At the HSE06-D3(BJ)//r2SCAN+rVV10 level, (2,4-dimethylpentadienyl)(ethylcyclopentadienyl)ruthenium adsorbed on a full inhibitor layer of butylphosphonic acid (bound by BuPO3H2 + OH* → PC4H10O3* + H2O; 3.4 per nm²) on a-SiO₂ with an OH site density of 4.1 sites/nm² (1.45 nm² supercell) (remark: not checked against measurements; one patch of a glass that a learned potential made; the slab has a lower form) shows a non-dissociative adsorption energy (negative if bound) of -0.86 eV. According to rev-vdW-DF2//r2SCAN+rVV10, MoCl5 adsorbed on a full inhibitor layer of butanethiol (bound by BuSH → C4H9S* + ½ H2; 5.7 per nm²), less one molecule per cell, on bare Ru(0001) surface (1.57 nm² supercell) (remark: not checked against measurements; it binds more strongly between the inhibitors; the adsorbed precursor is ionized, so this holds only at about one per cell) has a non-dissociative adsorption energy (negative if bound) of -1.66 eV. At the r2SCAN+rVV10 level, HfCl4 adsorbed on a full inhibitor layer of aniline (bound by aniline → C6H6N* + ½ H2; 3.9 per nm²) on bare Cu(100) surface (1.01 nm² supercell) (remark: not checked against measurements) shows a non-dissociative adsorption energy (negative if bound) of -0.64 eV. At the r2SCAN+rVV10 level, MoCl5 adsorbed on a full inhibitor layer of (dimethylamino)dimethyl(octyl)silane (bound by SiMe2(nOct)(NMe2) → SiC11H26N* + CH3*; 1.3 per nm²) on bare W(110) surface (1.48 nm² supercell) (remark: not checked against measurements; the inhibitors move aside, over an unknown barrier) shows a non-dissociative adsorption energy (negative if bound) of -5.96 eV. According to optB88-vdW//r2SCAN+rVV10, WF6 adsorbed on a full inhibitor layer of acetic acid (bound by AcOH + OH* → C2H3O2* + H2O; 5.4 per nm²) on a-Al₂O₃ with an OH site density of 7.2 sites/nm² (1.11 nm² supercell) (remark: not checked against measurements; one patch of a glass that a learned potential made; the reference layer relaxed to a lower form; the slab has a lower form) has a non-dissociative adsorption energy (negative if bound) of -0.45 eV. According to rev-vdW-DF2//r2SCAN+rVV10, MoO2Cl2 adsorbed on a full inhibitor layer of butylphosphonic acid (bound by BuPO3H2 → PC4H10O3* + ½ H2; 5.9 per nm²) on bare Mo(110) surface (1.54 nm² supercell) (remark: not checked against measurements; the adsorbed precursor is ionized, so this holds only at about one per cell) has a non-dissociative adsorption energy (negative if bound) of -0.65 eV. At the rev-vdW-DF2//r2SCAN+rVV10 level, RuO4 adsorbed on a full inhibitor layer of pivalic acid (bound by tBuCOOH + NH2* → C5H9O2* + NH3; 3.4 per nm²) on amorphous Si₃N₄, surface groups: 4.3 NH₂/nm² + 4.3 NH/nm² (1.16 nm² supercell) (remark: not checked against measurements; its electronic state is in doubt; one patch of a glass that a learned potential made; the slab has a lower form) shows a non-dissociative adsorption energy (negative if bound) of -0.30 eV. At the r2SCAN+rVV10 level, tricarbonyl(trimethylenemethane)ruthenium adsorbed on a full inhibitor layer of bis(dimethylamino)dimethylsilane (bound by SiMe2(NMe2)2 + H* → SiC4H12N* + C2H7N; 1.7 per nm²) on a-HfO₂ with an OH site density of 6.7 sites/nm² (1.19 nm² supercell) (remark: not checked against measurements; one patch of a glass that a learned potential made) shows a non-dissociative adsorption energy (negative if bound) of -0.54 eV. According to rev-vdW-DF2//r2SCAN+rVV10, tricarbonyl(trimethylenemethane)ruthenium adsorbed on a-Ta₂O₅ with an OH site density of 4.7 sites/nm² (1.27 nm² supercell) (remark: not checked against measurements; one patch of a glass that a learned potential made; the slab has a lower form) has a non-dissociative adsorption energy (negative if bound) of -0.75 eV. At the rev-vdW-DF2//r2SCAN+rVV10 level, WF6 adsorbed on a full inhibitor layer of butanethiol (bound by BuSH → C4H9S* + ½ H2; 5.6 per nm²), less one molecule per cell, on clean (100)-oriented TiN surface (1.78 nm² supercell) (remark: not checked against measurements; it binds more strongly between the inhibitors; the reference layer relaxed to a lower form) shows a non-dissociative adsorption energy (negative if bound) of -0.48 eV. According to r2SCAN+rVV10, tetrakis(dimethylamido)titanium adsorbed on a-TiO₂ with an OH site density of 4.1 sites/nm² (1.46 nm² supercell) (remark: not checked against measurements; one patch of a glass that a learned potential made) has a non-dissociative adsorption energy (negative if bound) of -1.97 eV. At the optB88-vdW//r2SCAN+rVV10 level, MoCl5 adsorbed on a full inhibitor layer of butanethiol (bound by BuSH + OH* → C4H9S* + H2O; 5.6 per nm²), less one molecule per cell, on Cu₂O(100) with bridging OH at an areal density of 5.6/nm², standing in for copper's native oxide (1.43 nm² supercell) (remark: not checked against measurements) shows a non-dissociative adsorption energy (negative if bound) of -1.19 eV.